gas-phase dissociative ionization e⁻ + GaMe2(NHMe) → GaMe(NHMe) + CH3⁺ + 2 e⁻ by r2SCAN-D4//ωB97X-D3(BJ) (remark: not checked against measurements) -> thermochemical threshold energy at 0 K 13.17 eV
gas-phase dissociative ionization e⁻ + Ir(C5Me5)(C2H4) → Ir(C5Me5) + C2H4⁺ + 2 e⁻ by ωB97M-V//ωB97X-D3(BJ) (remark: not checked against measurements; a ground state's spin is unsure) -> thermochemical threshold energy at 0 K 13.20 eV
gas-phase dissociative attachment (e + HfCl(NH$_{2}$) → NH$_{2}$⁻ + HfCl) by r2SCAN-D4//ωB97X-D3(BJ) (remark: not checked against measurements; the spin-orbit correction may lower a closed shell slightly too much) -> thermochemical threshold energy at 0 K 4.01 eV
the gas-phase dissociative electron attachment e⁻ + GeO → Ge + O⁻ by B2GP-PLYP-D3(BJ)//ωB97X-D3(BJ) (remark: not checked against measurements; an atom's spin-orbit lowering may be too small) -> thermochemical threshold energy at 0 K 5.42 eV
the gas-phase dissociative ionization e⁻ + Y(OMe)3 → Y(OMe)2⁺ + OCH3 + 2 e⁻ by ωB97M-V//ωB97X-D3(BJ) (remark: not checked against measurements) -> thermochemical threshold energy at 0 K 10.15 eV
SH⁺ + Ge(SH)$_{2}$ + 2e⁻ fragmentation channel of gas-phase Ge(SH)$_{3}$ under electron impact by r2SCAN-D4//ωB97X-D3(BJ) (remark: not checked against measurements) -> thermochemical threshold energy at 0 K 11.82 eV
gas-phase ion-pair formation e⁻ + Si(NH2)(OMe)3 → Si(NH2)(OMe)2⁺ + OCH3⁻ + e⁻ by r2SCAN-D4//ωB97X-D3(BJ) (remark: not checked against measurements) -> thermochemical threshold energy at 0 K 9.48 eV
the gas-phase dissociative electron attachment e⁻ + P(NH2)3 → P(NH2)2 + NH2⁻ by CCSD(T)//ωB97X-D3(BJ) (remark: not checked against measurements) -> thermochemical threshold energy at 0 K 2.79 eV